Computed values

DD-RSH-CAM run on 3C-SiC (F-43m), Cu on C's site finished: distance between Cu and its nearest neighbor C in the +3 charge state = 2.13 Å, off-center displacement of Cu (charge state +3) = 1.35 Å, distance between Cu and its nearest neighbor Si in the +2 charge state = 2.18 Å, off-center displacement of Cu (charge state +2) = 0.22 Å, distance between Cu and its nearest neighbor Si in the +1 charge state = 2.12 Å, off-center displacement of Cu (charge state +1) = 0.26 Å